r²SCAN+rVV10 predicts that the reaction PH3(g) → PH2* + H* (dissociative adsorption) at neighbouring atoms of two dimers in one row (bare Si and bare Si) on H-terminated Si(001)-(2×1) except at the reaction site (lateral cell area of 2.36 nm²) (remark: not checked against measurements) has a ΔE_ads before reaction (negative if bound) of -0.97 eV and an overall reaction energy, from the separated reactants to the product of -2.58 eV. HSE06-D3(BJ)//r²SCAN+rVV10 predicts that the etch step (*O)3SiF + HF(g) → (*O)2SiF2 + *OH (HF breaking the Si-O back bond, with a neighbouring group of the surface as the proton's relay) on amorphous SiO₂ with a surface OH concentration of 4.1 × 10¹⁴ cm⁻² (initial bond lengths at one Si site: Si–F 1.58 Å, Si–O 1.60, 1.61, 1.63 Å, cell area 1.45 nm²) (remark: not checked against measurements; one patch of a glass that a learned potential made; one site of one small amorphous model; the reference surface relaxed to a lower form; the surface is metastable, as it has a lower form) has an adsorption energy of the reactant in the initial state, negative when bound of -0.53 eV and a reaction energy ΔEr from the isolated reactants to the product of -1.33 eV.